hafnium rhodium silicide HfRhSi in Pnma | HSE03 | density of states within about 0.4 eV of the Fermi level: 0.523 states/eV per atom
intermetallic Zr4AuGa in P4/mcc | r²SCAN+SOC | density of states within about 0.4 eV of the Fermi level: 1.069 states/eV per atom
ZnGa5O8 in I-4m2, neutral H interstitial, 28-atom cell | GGA-PBEsol | density of states within about 0.4 eV of the Fermi level: 0.048 states/eV per atom
intermetallic Ca3Pt7Al2 in C2/m, neutral point defect Vac_Pt (7-fold site), cell size N_atoms = 36 | r²SCAN | density of states within about 0.4 eV of the Fermi level: 0.410 states/eV per atom
Sc6Sb3AsSe2 in C2/m | DFT-LDA | density of states within about 0.4 eV of the Fermi level: 0.401 states/eV per atom
iron rhodium sulfide FeRh2S4 in I4_1/amd, point defect Cr_Fe, 1/4 substitution | r²SCAN (remark: doubtful: the cell isn't fully relaxed) | density of states within about 0.4 eV of the Fermi level: 0.349 states/eV per atom | spin polarisation near the Fermi level: -29.39 % | net spin moment of the cell: 16 μB | largest spin moment on one atom: 3.352 μB
intermetallic NbMoCoAl9 in P312 | HSE | density of states within about 0.4 eV of the Fermi level: 0.392 states/eV per atom
SrCa3Mg in Pm-3m, Y substituting for Sr, 1 in 6 | GGA-PBEsol | density of states within about 0.4 eV of the Fermi level: 1.145 states/eV per atom
L21 Co2FeGe, point defect Re_Fe, 1/8 substitution | r²SCAN | density of states within about 0.4 eV of the Fermi level: 0.339 states/eV per atom | spin polarisation near the Fermi level: -13.06 % | net spin moment of the cell: 46.94 μB | largest spin moment on one atom: 3.112 μB
scandium zinc germanide ScZn2Ge in P4/mmm | MS-PBEl | density of states within about 0.4 eV of the Fermi level: 0.299 states/eV per atom
intermetallic Ca3La2 in R-3m, neutral point defect Vac_La, cell size N_atoms = 35 | r²SCAN | density of states within about 0.4 eV of the Fermi level: 1.302 states/eV per atom
tantalum tungsten molybdenum phosphide TaWMo4P6 in P1 | r²SCAN | density of states within about 0.4 eV of the Fermi level: 0.427 states/eV per atom